DFT results

With BEEF-vdW on rev-vdW-DF2 geometries, we obtain for an ordered monolayer of the sulfonic acid C12H26O3S (R-SO3H → RSO3* + ½ H2, R = dodecyl) on bare Au(111) (3.43 molecules per nm², 1 per cell) (remark: not checked against measurements; without the herringbone reconstruction) a reaction energy per molecule relative to the uncoated surface and gas-phase molecules (negative = favorable) of -0.57 eV and a work function of the bare surface of 5.35 eV.